Simulation summary

NbV3O10 in Pm, #6 by LAK (remark: doubtful: it includes the strain energy of another functional's geometry) => energy of formation -2.65 eV/atom